Calculated properties

Calculations on Cs2AgCuBr6 (space group I4/mmm) with SG4 yield a calculated bandgap energy of 0.00 eV.

With DFT (PBEsol), we obtain for a Co atom occupying a Cr lattice site (Co_Cr) in cubic CrIr7 (space group Fm-3m, #225) (on 1 of 4 sublattice sites) a DOS near EF (about ±0.4 eV) of 0.919 states/eV per atom, a spin polarization near the Fermi level of 2.43 % and a largest on-site spin moment of 1.548 μ_B.

With r²SCAN+SOC, we obtain for a (001)-oriented surface of monoclinic HfTi4C2N3 (space group C2/m, #12) (t_film = 4.8 Å) a DOS near EF (about ±0.2 eV) of 0.337 states/eV per atom.

With DFT (PBEsol), we obtain for a (100)-oriented surface of tetragonal YZnGa3 (space group I4mm, #107) (t_film = 6.2 Å) an E_vac − EF of 4.32 eV.

Calculations on a neutral Ca-site vacancy (V_Ca) in rhombohedral CaCr2HfO6 (space group R3, #146) (40-atom simulation cell) with r2SCAN meta-GGA yield a total magnetic moment per cell of 2 μ_B and a largest on-site spin moment of 2.533 μ_B.

With DFT (PBEsol), we obtain for a (001)-oriented surface of tetragonal WIr8 (space group I4/mmm, #139) (t_film = 5.8 Å) a DOS near EF (about ±0.2 eV) of 1.261 states/eV per atom.

Calculations on Ba2MgCd (space group P4/mmm) with DFT (PBEsol) yield a mass per unit volume of 4.587 g cm⁻³, a mean NN distance of 3.643 angstrom, a lattice constant a of 5.948 angstrom, a c lattice constant of 4.209 angstrom, a mean Mg–neighbor distance (8 nearest neighbors) of 3.643 angstrom and a mean Cd–neighbor distance (8 nearest neighbors) of 3.643 angstrom.

Calculations on C substituting for N in B2NP (space group P-4m2) (1 in 16) with HSE06 hybrid DFT yield a calculated maximum bandgap in the neighbourhood of the Fermi energy of 1.838 eV and a calculated gap between the highest occupied and lowest unoccupied levels of 0.000 eV.